Task: estimate the LAK ΔSCF on r²SCAN geometries result for a Zn atom (neighbours O at 1.92, 1.95, 2.07 and 2.13 Å; nearest metal Zn at 2.71 Å) in amorphous InGaZnO4 cooled from the melt at 270 K/ps (defect-free, quenched sample 3) (remark: not checked against measurements; a learned potential made the glass).
Answer: Zn 2p BE shift vs. mean Zn BE of the defect-free film 0.27 eV